Simulation summary

compound	symmetry	functional	static dielectric constant	observed
NaPb₂SbTe₄	C2/m	r2SCAN+rVV10	335.1	-
LaAgCdP₂	P3m1	r2SCAN+rVV10	23.7	-
RbLiSiF₆	F4̄3m	DFT (r2SCAN)	13.1	-
Rb₂HgF₄	Fd3̄m	DFT (r2SCAN)	7.7	-
tetragonal double perovskite Cs₂AgAuCl₆	-	r2SCAN+rVV10	11.7	-
Ag₂TaVO₆	Pmc2₁	DFT (r2SCAN)	34.4	-
zinc-blende lithium iodide	-	r2SCAN+rVV10	4.7	LiI (Fm-3m): static permittivity 16.904 (300 K)
ScClF2	P4/mmm	DFT (r2SCAN)	10.7	-
Cs₂ZrSeCl₄	P4mm	DFT (r2SCAN)	17.1	-
CdSbSe2I	C2/m	DFT (r2SCAN)	43.6	-
RhAsS	Pca21	DFT (r2SCAN)	19.6	-
Sb2SiO5	C2/c	DFT (r2SCAN)	56.5	-
arsenopyrite (iron sulfarsenide)	-	DFT (r2SCAN)	30.4	-
yttrium(III) oxide (Y₂O₃)	R3̄c	DFT (r2SCAN)	15.0	Y2O3 (Ia-3): static permittivity 15 (gate dielectric)
TaC₂O₄	Cm	r2SCAN+rVV10	31.9	-
Hf₂SiO₆	P312	DFT (r2SCAN)	22.7	-